Simulation summary

Compound  Functional  Remark  E⁰ vs. standard hydrogen electrode [V]
aqueous half-reaction [GeCl2(OH)2(H2O)] + 2 e⁻ ⇌ [GeCl2(OH)2]²⁻ + H2O  r2SCAN-D4/SMD//B3LYP-D4 with no outer waters and a literature proton hydration energy  the same calculation in ωB97M-V/SMD missed its lab check; the method's mean absolute error on like measurements is 0.26 V  -0.51
1e⁻ reduction of aqueous [TiF₃(H₂O)₃]⁺  ωB97M-V/SMD//B3LYP-D4 with 12 explicit outer waters  the method's mean absolute error on like measurements is 0.19 V  0.27